Calculated properties

Compound & Symmetry & System & Theory & Remark & Result \\
\hline
orthorhombic BaSbO2Cl & Cmcm, #63 & temperature: 300, mass of: Cl, mass: 127.0 & Boltzmann equation in r²SCAN, with Cl's mass set to 127 & - & average lattice thermal conductivity at 300 K (BTE, r2SCAN) with the atomic mass of one element changed 3.29 W/m·K; lattice thermal conductivity along the most conductive direction at 300 K (BTE, r2SCAN, atomic mass of one element changed) 6.11 W/m·K; lowest directional κL at 300 K (r2SCAN, phonon BTE, mass of one element altered) 1.57 W/m·K; r2SCAN-BTE phonon thermal conductivity anisotropy factor (highest/lowest direction) at 300 K after changing the atomic mass of one element 3.89; mean phonon thermal conductivity of the isotopically pure crystal at 300 K from the Boltzmann transport equation in r2SCAN, with the mass of one element altered 3.34 W/m·K; average phonon linewidth-to-frequency ratio at 300 K from the r2SCAN Boltzmann transport equation with the mass of one element modified 2.22 % \\
half-Heusler HfRhSb & F-43m, #216 & temperature: 300, mass of: Hf, mass: 232.0 & Boltzmann equation in r²SCAN, with Hf's mass set to 232 & - & average lattice thermal conductivity at 300 K (BTE, r2SCAN) with the atomic mass of one element changed 15.20 W/m·K; lattice thermal conductivity along the most conductive direction at 300 K (BTE, r2SCAN, atomic mass of one element changed) 15.20 W/m·K; lowest directional κL at 300 K (r2SCAN, phonon BTE, mass of one element altered) 15.20 W/m·K; r2SCAN-BTE phonon thermal conductivity anisotropy factor (highest/lowest direction) at 300 K after changing the atomic mass of one element 1.00; mean phonon thermal conductivity of the isotopically pure crystal at 300 K from the Boltzmann transport equation in r2SCAN, with the mass of one element altered 15.34 W/m·K; average phonon linewidth-to-frequency ratio at 300 K from the r2SCAN Boltzmann transport equation with the mass of one element modified 0.51 % \\
BaNd2ZnS5 & I4/mcm & temperature: 300, mass of: Ba, mass: 40.0 & Boltzmann equation in r²SCAN, with Ba's mass set to 40 & - & average lattice thermal conductivity at 300 K (BTE, r2SCAN) with the atomic mass of one element changed 1.60 W/m·K; lattice thermal conductivity along the most conductive direction at 300 K (BTE, r2SCAN, atomic mass of one element changed) 1.60 W/m·K; lowest directional κL at 300 K (r2SCAN, phonon BTE, mass of one element altered) 1.60 W/m·K; r2SCAN-BTE phonon thermal conductivity anisotropy factor (highest/lowest direction) at 300 K after changing the atomic mass of one element 1.00; mean phonon thermal conductivity of the isotopically pure crystal at 300 K from the Boltzmann transport equation in r2SCAN, with the mass of one element altered 1.61 W/m·K; average phonon linewidth-to-frequency ratio at 300 K from the r2SCAN Boltzmann transport equation with the mass of one element modified 3.10 % \\
chalcopyrite MgSnP2 & - & temperature: 300, mass of: Mg, mass: 112.4 & Boltzmann equation in r²SCAN, with Mg's mass set to 112.4 & - & average lattice thermal conductivity at 300 K (BTE, r2SCAN) with the atomic mass of one element changed 25.24 W/m·K; lattice thermal conductivity along the most conductive direction at 300 K (BTE, r2SCAN, atomic mass of one element changed) 26.67 W/m·K; lowest directional κL at 300 K (r2SCAN, phonon BTE, mass of one element altered) 24.52 W/m·K; r2SCAN-BTE phonon thermal conductivity anisotropy factor (highest/lowest direction) at 300 K after changing the atomic mass of one element 1.09; mean phonon thermal conductivity of the isotopically pure crystal at 300 K from the Boltzmann transport equation in r2SCAN, with the mass of one element altered 28.11 W/m·K; average phonon linewidth-to-frequency ratio at 300 K from the r2SCAN Boltzmann transport equation with the mass of one element modified 0.38 % \\
trigonal LaRhTeO6 & P-31c, #163 & temperature: 300, mass of: La, mass: 24.3 & Boltzmann equation in r²SCAN, with La's mass set to 24.3 & - & average lattice thermal conductivity at 300 K (BTE, r2SCAN) with the atomic mass of one element changed 12.02 W/m·K; lattice thermal conductivity along the most conductive direction at 300 K (BTE, r2SCAN, atomic mass of one element changed) 14.14 W/m·K; lowest directional κL at 300 K (r2SCAN, phonon BTE, mass of one element altered) 7.78 W/m·K; r2SCAN-BTE phonon thermal conductivity anisotropy factor (highest/lowest direction) at 300 K after changing the atomic mass of one element 1.82; mean phonon thermal conductivity of the isotopically pure crystal at 300 K from the Boltzmann transport equation in r2SCAN, with the mass of one element altered 12.11 W/m·K; average phonon linewidth-to-frequency ratio at 300 K from the r2SCAN Boltzmann transport equation with the mass of one element modified 1.07 % \\
tetragonal MgAl2GeN4 & I-42m, #121 & temperature: 300, mass of: Mg, mass: 65.4 & Boltzmann equation in r²SCAN, with Mg's mass set to 65.4 & - & average lattice thermal conductivity at 300 K (BTE, r2SCAN) with the atomic mass of one element changed 81.70 W/m·K; lattice thermal conductivity along the most conductive direction at 300 K (BTE, r2SCAN, atomic mass of one element changed) 85.52 W/m·K; lowest directional κL at 300 K (r2SCAN, phonon BTE, mass of one element altered) 74.07 W/m·K; r2SCAN-BTE phonon thermal conductivity anisotropy factor (highest/lowest direction) at 300 K after changing the atomic mass of one element 1.15; mean phonon thermal conductivity of the isotopically pure crystal at 300 K from the Boltzmann transport equation in r2SCAN, with the mass of one element altered 92.58 W/m·K; average phonon linewidth-to-frequency ratio at 300 K from the r2SCAN Boltzmann transport equation with the mass of one element modified 0.30 % \\
chalcopyrite CdSiAs2 & I-42d, #122 & temperature: 300, mass of: Si, mass: 56.0 & Boltzmann equation in r²SCAN+rVV10, with Si's mass set to 56 & - & average lattice thermal conductivity at 300 K (BTE, r2SCAN) with the atomic mass of one element changed 7.56 W/m·K; lattice thermal conductivity along the most conductive direction at 300 K (BTE, r2SCAN, atomic mass of one element changed) 7.73 W/m·K; lowest directional κL at 300 K (r2SCAN, phonon BTE, mass of one element altered) 7.23 W/m·K; r2SCAN-BTE phonon thermal conductivity anisotropy factor (highest/lowest direction) at 300 K after changing the atomic mass of one element 1.07; mean phonon thermal conductivity of the isotopically pure crystal at 300 K from the Boltzmann transport equation in r2SCAN, with the mass of one element altered 7.66 W/m·K; average phonon linewidth-to-frequency ratio at 300 K from the r2SCAN Boltzmann transport equation with the mass of one element modified 1.02 % \\
chernovite-(Y) (YAsO4) & - & temperature: 300, grain: 20, mass of: As, mass: 28.1 & Boltzmann equation in r²SCAN, with As's mass set to 28.1 & - & average lattice thermal conductivity at 300 K (BTE, r2SCAN) with the atomic mass of one element changed 13.49 W/m·K; lattice thermal conductivity along the most conductive direction at 300 K (BTE, r2SCAN, atomic mass of one element changed) 16.71 W/m·K; lowest directional κL at 300 K (r2SCAN, phonon BTE, mass of one element altered) 11.87 W/m·K; r2SCAN-BTE phonon thermal conductivity anisotropy factor (highest/lowest direction) at 300 K after changing the atomic mass of one element 1.41; mean phonon thermal conductivity of the isotopically pure crystal at 300 K from the Boltzmann transport equation in r2SCAN, with the mass of one element altered 13.50 W/m·K; average phonon linewidth-to-frequency ratio at 300 K from the r2SCAN Boltzmann transport equation with the mass of one element modified 1.39 % \\
tetragonal Ga2SiS & I-42d, #122 & temperature: 300, grain: 20, mass of: S, mass: 79.0 & Boltzmann equation in r²SCAN, with S's mass set to 79 & - & average lattice thermal conductivity at 300 K (BTE, r2SCAN) with the atomic mass of one element changed 10.72 W/m·K; lattice thermal conductivity along the most conductive direction at 300 K (BTE, r2SCAN, atomic mass of one element changed) 10.85 W/m·K; lowest directional κL at 300 K (r2SCAN, phonon BTE, mass of one element altered) 10.48 W/m·K; r2SCAN-BTE phonon thermal conductivity anisotropy factor (highest/lowest direction) at 300 K after changing the atomic mass of one element 1.04; mean phonon thermal conductivity of the isotopically pure crystal at 300 K from the Boltzmann transport equation in r2SCAN, with the mass of one element altered 10.88 W/m·K; average phonon linewidth-to-frequency ratio at 300 K from the r2SCAN Boltzmann transport equation with the mass of one element modified 0.90 % \\
InSiP & Imm2 & temperature: 300, mass of: P, mass: 74.9 & Boltzmann equation in r²SCAN+rVV10, with P's mass set to 74.9 & - & average lattice thermal conductivity at 300 K (BTE, r2SCAN) with the atomic mass of one element changed 23.70 W/m·K; lattice thermal conductivity along the most conductive direction at 300 K (BTE, r2SCAN, atomic mass of one element changed) 28.49 W/m·K; lowest directional κL at 300 K (r2SCAN, phonon BTE, mass of one element altered) 20.40 W/m·K; r2SCAN-BTE phonon thermal conductivity anisotropy factor (highest/lowest direction) at 300 K after changing the atomic mass of one element 1.40; mean phonon thermal conductivity of the isotopically pure crystal at 300 K from the Boltzmann transport equation in r2SCAN, with the mass of one element altered 23.84 W/m·K; average phonon linewidth-to-frequency ratio at 300 K from the r2SCAN Boltzmann transport equation with the mass of one element modified 0.46 % \\
grossite CaAl4O7 & - & temperature: 300, mass of: Ca, mass: 112.4 & Boltzmann equation in r²SCAN, with Ca's mass set to 112.4 & - & average lattice thermal conductivity at 300 K (BTE, r2SCAN) with the atomic mass of one element changed 7.70 W/m·K; lattice thermal conductivity along the most conductive direction at 300 K (BTE, r2SCAN, atomic mass of one element changed) 9.68 W/m·K; lowest directional κL at 300 K (r2SCAN, phonon BTE, mass of one element altered) 6.69 W/m·K; r2SCAN-BTE phonon thermal conductivity anisotropy factor (highest/lowest direction) at 300 K after changing the atomic mass of one element 1.45; mean phonon thermal conductivity of the isotopically pure crystal at 300 K from the Boltzmann transport equation in r2SCAN, with the mass of one element altered 7.76 W/m·K; average phonon linewidth-to-frequency ratio at 300 K from the r2SCAN Boltzmann transport equation with the mass of one element modified 1.21 % \\
trigonal ZrTi3In2N2 & P3m1, #156 & temperature: 300, mass of: Zr, mass: 47.9 & Boltzmann equation in r²SCAN, with Zr's mass set to 47.9 & without scattering by electrons; metallic, and in good metals electrons carry most of the heat; the lattice part leaves out scattering by electrons, so may be too high & average lattice thermal conductivity at 300 K (BTE, r2SCAN) with the atomic mass of one element changed 15.91 W/m·K; lattice thermal conductivity along the most conductive direction at 300 K (BTE, r2SCAN, atomic mass of one element changed) 19.95 W/m·K; lowest directional κL at 300 K (r2SCAN, phonon BTE, mass of one element altered) 7.82 W/m·K; r2SCAN-BTE phonon thermal conductivity anisotropy factor (highest/lowest direction) at 300 K after changing the atomic mass of one element 2.55; mean phonon thermal conductivity of the isotopically pure crystal at 300 K from the Boltzmann transport equation in r2SCAN, with the mass of one element altered 16.30 W/m·K; a-axis lattice thermal conductivity κ_lat at 300 K with mass substitution on one element (r2SCAN, phonon BTE) 19.95 W/m·K \\